DFT results

| crystal | space group | case | theory | remark | result |
|---|---|---|---|---|---|
| In3AlAs4 | R-3m | on the lattice of In3AlP4 | HSE | - | computed VBM–CBM gap 0.00 eV |
| Nb2PtAl3 | No. 194 | - | r2SCAN-L | - | computed VBM–CBM gap 0.00 eV |
| Nb4HgAlC2 | P-6m2 | - | PET-OMat-S (machine-learned potential) | - | lowest zone-centre optic mode frequency (negative when imaginary) 59.16 1/cm |
| Se | No. 12 | - | rev-vdW-DF2 | - | average Fermi velocity 5.515 10⁵ m/s; relative energy vs. the P3221 polymorph 103.0 meV per atom |
| YAlB2O6 | No. 148 | - | GGA-PBEsol | - | shear modulus (VRH average) 83.16 GPa; modulus of elasticity (Hill average) 215.7 GPa; single-crystal elastic constant C11 369.6 GPa; single-crystal elastic constant C12 129.5 GPa; single-crystal elastic constant C13 109.3 GPa |
| Zr4PbCdC2 | P-6m2 | - | r²SCAN | - | density 7.931 g/cm3; nearest-neighbor distance averaged over all atoms 2.527 Å; unit cell dimension a 3.375 Å; c-axis lattice parameter 15.04 Å; average Pb-site bond length (6 nearest neighbors) 3.179 Å |
| EuPtAl2 | No. 63 | - | HSEsol | - | computed VBM–CBM gap 0.00 eV |
| SbGaO3 | No. 221 | - | GGA-PBEsol | - | lowest zone-centre optic mode frequency (negative when imaginary) -279.1 1/cm; birefringence (n_e − n_o) 0.000 |
| Mo4TaN4 | No. 87 | - | optB88-vdW | doubtful: it includes the strain energy of another functional's geometry | formation energy per atom -0.58 eV per atom |
| LaAu4Al3 | P4/mmm | - | HISS | - | computed VBM–CBM gap 0.00 eV |
| CF4 | C2/c | at 8 GPa | HISS | - | computed VBM–CBM gap 14.61 eV |
| VPtS3Se | P3m1 | spins ferromagnetic | M06-SX | - | maximum local spin moment 1.408 Bohr magnetons |